r²SCAN+rVV10 run on bare (0001) surface of α-Al2O3, Mg atom (bonded to 3 C, and to 3 O of the surface) of intact adsorbed MgCp2, coverage 0.73 × 10¹⁴ cm⁻² (remark: partly dissociated, with a bond stretched by over 18%) finished: length of the shortest magnesium–carbon bond = 2.44 Å, distance from Mg to its farthest bonded C neighbor = 2.50 Å, min. Mg-O bond length (to surface) = 1.97 Å, longest Mg–O bond length to the surface = 2.07 Å, Δz above the uppermost heavy atom of the adsorbate-free surface = 1.3 Å
r2SCAN meta-GGA run on InGaZnO4 with an amorphous structure, Ga atom (bonded to 4 O; 3.90 Å from the defect) at an O vacancy holding one H (charge +1; as H on metal; the missing O was bonded to 1 In and 2 Zn; nearest metals Zn at 2.0 Å, In at 2.1 Å, Zn at 2.3 Å, Ga at 2.8 Å and Ga at 3.0 Å) (remark: not checked against measurements; a learned potential made the glass; without the cell's charged background, about 0.2 eV higher per unit of positive charge; with the core hole its sign may differ) finished: ΔEB(Ga 1s, initial state) with respect to the pristine-film Ga average = 0.50 eV, initial-state Ga 1s core-level binding energy shift relative to the same atom in the defect-free structure = 0.11 eV
vdW-DF2 run on Mo(C6H6)2 on the 0.25 ML hcp-O (2×2) precovered Ru(0001) surface, coverage 0.99 per nm², reacted: split into MoC6H6 (on O and Ru) and C6H6 (unbound), 6 Mo-C bonds opened (remark: not checked against measurements; other products may be lower) finished: adsorption energy of the reacted state relative to the gas-phase molecule (negative if exothermic) = -2.82 eV
r²SCAN+rVV10//rev-vdW-DF2 run on the reaction SiCl* → Cl* + Si* on Mo/Si-terminated tetragonal MoSi2(110) (remark: not checked against measurements) finished: reaction energy with each species adsorbed separately = -0.35 eV
r²SCAN-D4/SMD//B3LYP-D4 with 12 explicit outer waters run on aqueous complex formation ([Al(C2H5NO2)(OH)(H2O)4]^2+ + C2H4NO2^- = [Al(C2H4NO2)2(H2O)2]^+ + 3 H2O), ligand, in any protonation state: glycinate (remark: the same calculation in ωB97M-V/SMD missed its lab check; the method's mean absolute error on like measurements is 1.9 log units) finished: base-10 logarithm of the binding constant K at 25 °C = 6.5
r²SCAN+rVV10 run on acetone adsorbed on bare monoclinic WO3(001), molecular adsorption, coverage 0.92 nm⁻² finished: E_slab+ads − E_slab − E_ads,free = -1.40 eV
DFT-LDA run on bismuth-doped TiO2 anatase with interstitial hydrogen (1 Bi in place of Ti and 1 H_int in 8 formula units), most stable arrangement identified, P1 cell fully relaxed at 0 GPa, ideal anatase axis convention with a ≤ b (remark: the same calculation in PBEsol on the r2SCAN+rVV10 structure missed its lab check) finished: ion-clamped dielectric constant in the a direction = 6.78, ion-clamped dielectric constant along b = 6.34, electronic (ion-clamped) permittivity along c = 6.31
r²SCAN + T-matrix and Boltzmann transport run on bixbyite indium oxide (space group Ia-3, No. 206), Sc on the In site, indium site of C2 point symmetry, uncharged, [defect] = 1 × 10²⁶ m⁻³ (remark: this method missed its lab check) finished: phonon thermal conductivity at 300 K with mean free paths limited to 20 nm by boundary scattering = 3.69 W/(m·K), phonon thermal conductivity at 300 K with mean free paths limited to 100 nm by boundary scattering = 6.19 W/(m·K), phonon thermal conductivity at 300 K with mean free paths limited to 1000 nm by boundary scattering = 10.4 W/(m·K)
binary-encounter-Bethe (BEB) theory on Hartree-Fock orbitals with an ωB97M-V threshold run on gaseous B(OMe)3, name: trimethoxyborane (remark: not checked against measurements) finished: total ionisation cross section σ_ion for 12 eV electrons = 0.254 Å², total ionisation cross section σ_ion for 15 eV electrons = 1.11 Å², total ionisation cross section σ_ion for 20 eV electrons = 3.59 Å², total ionisation cross section σ_ion for 30 eV electrons = 8.21 Å², total ionisation cross section σ_ion for 50 eV electrons = 12.6 Å², total ionisation cross section σ_ion for 70 eV electrons = 14.0 Å²
B3LYP-D4/C-PCM with no outer waters run on aqueous-phase [TiO(C2F3O2)(OH)(H2O)3], distorted octahedral, singlet, ligand bound by 1 carboxyl O; ligand, in any protonation state: trifluoroacetate finished: largest harmonic vibrational wave number ν̃ = 3843 cm-1
r2SCAN meta-GGA run on Al impurity in the coherent twin boundary (Σ3 [1-10](111) symmetric tilt) of FCC Cu, taking the place of copper atoms, 6.02 solute atoms per square nanometre (remark: the solute's site lies off the boundary plane) finished: closest Al-Cu approach = 2.53 Å, Bader charge of the Al solute = 1.76 e, expansion normal to the boundary relative to the clean boundary = 0.06 Å
r²SCAN+rVV10 run on monoclinic (P21/c) Hf0.5Zr0.5O2 with Ge on 6.25% of the cation sites, clamped to the polar phase's (111) plane at 0% biaxial strain, in its own lowest orientation, one quasi-random Hf15Zr15Ge2O64 cell (remark: the monoclinic phase is strongly distorted) finished: theoretical density = 7.738 g/cm³, effective polar phonon frequency ω_eff = 273 cm-1
LAK on r²SCAN geometries run on amorphous In-Ga oxide (In:Ga = 3:1), O atom (bonded to 2 In and 1 Ga; 2.58 Å from the defect) at interstitial H (charge -1; as a hydroxyl; nearest metals Ga at 2.4 Å, Ga at 2.5 Å, In at 2.7 Å, Ga at 2.8 Å and In at 3.0 Å) (remark: such values missed their lab check; a learned potential made the glass; it may ionize in a larger cell; metals trap two of the electrons, and in HSE06 such forms are almost never as stable as charge +1; includes a lasting rearrangement of the glass) finished: ¹⁷O QCC (C_Q) = 4.24 MHz
r²SCAN-D4//PBE0-D3(BJ) run on gas-phase reaction CH3NCNCH3 → CH3NC + CH3N (remark: not checked against measurements) finished: enthalpy change for the reaction at 298 K = 333.5 kJ/mol
r²SCAN ΔSCF on r²SCAN+rVV10 geometries run on F-terminated Si(100)-(2×1) (one F per dimer atom), N atom (in N2, which has no bond to the surface; bonded to N; one of 2 alike) of reacted N2O (split into N2 (with no bond to the surface) and O (on Si)), coverage 0.85 × 10¹⁴ cm⁻² (remark: not checked against measurements; other products may be lower; less sure, as electrons probably drifted into a level that the hole pulls down) finished: BE(N 1s) − BE(N 1s, N bonded to N in N2O gas) = -0.14 eV, core-hole screening component of the N 1s XPS shift relative to N-bonded N in gaseous N2O = -0.84 eV
rev-vdW-DF2//r²SCAN+rVV10 run on otherwise clean silicon (001) surface with 2×1 periodicity and a single phosphorus atom immediately below the reaction site, reaction BH2* → BH* + H* (decomposition of an adsorbed fragment; the group's H moves to a surface Si atom that is three or more bonds from its site, and its B atom bonds to a surface Si atom that is two bonds from its site) at the two atoms of one dimer (Si-BH2 and Si-H), surface supercell of 2.36 nm² (remark: not checked against measurements; the surface rearranged as it relaxed) finished: ΔrE = 0.12 eV, energy of reaction to the product, lowest-energy site found = -0.34 eV